First-principles data

Compound & Symmetry & Method & Result & measured \\
\hline
KNaCd2P2 & Pnnm & r2SCAN & density 3.78 g/cm³; energy above competing phases 46 meV/atom; cohesive energy 2.23 eV/atom & - \\
iron tungsten chloride FeWCl6 & R3, No. 146 & r2SCAN+U+rVV10 & density 4.27 g/cm³ & - \\
Fe-Ni-Ga compound FeNiGa & P63/mmc, No. 194 & r2SCAN & density 8.39 g/cm³; cohesive energy 4.25 eV/atom; states at Fermi level 0.708 per eV per atom & - \\
USeS & P4/nmm, No. 129 & r2SCAN & density 8.47 g/cm³; energy above competing phases 86 meV/atom; cohesive energy 5.29 eV/atom & - \\
Ti-Nb compound TiNb & Pm-3m, No. 221 & r2SCAN & density 6.60 g/cm³; energy above competing phases 89 meV/atom; cohesive energy 5.47 eV/atom; states at Fermi level 1.33 per eV per atom & - \\
Sr-Rh-Ga compound Sr2Rh3Ga & P63/mmc, No. 194 & r2SCAN & density 7.95 g/cm³; cohesive energy 4.22 eV/atom; states at Fermi level 0.40 per eV per atom & - \\
Co-V-Sn compound Co2VSn & Fm-3m, No. 225 & PBE & density 8.76 g/cm³; energy above competing phases 72 meV/atom; cohesive energy 4.72 eV/atom; states at Fermi level 1.10 per eV per atom & - \\
zirconium tantalum nitride Zr5Ta3N4 & P4mm, No. 99 & r2SCAN & density 10.02 g/cm³; energy above competing phases 38 meV/atom; cohesive energy 7.24 eV/atom; states at Fermi level 0.60 per eV per atom & - \\
cesium mercury manganese chloride Cs3HgMn2Cl9 & R-3m, No. 166 & r2SCAN+U+rVV10 & density 4.05 g/cm³; energy above competing phases 9 meV/atom & - \\
yttrium chromium boride YCrB4 & Pbam, No. 55 & r2SCAN & density 5.18 g/cm³; energy above competing phases -113 meV/atom; cohesive energy 6.10 eV/atom; states at Fermi level 0.04 per eV per atom & density = 5.14 g/cm³ (YCrB4 type) \\
lutetium iridium boride Lu2Ir3B6 & Cmmm, No. 65 & r2SCAN & density 12.93 g/cm³; energy above competing phases 14 meV/atom; cohesive energy 6.81 eV/atom; states at Fermi level 0.21 per eV per atom & - \\
calcium fluoroberyllate & Cmcm, No. 63 & PBE & density 2.77 g/cm³; energy above competing phases 14 meV/atom; cohesive energy 5.31 eV/atom & - \\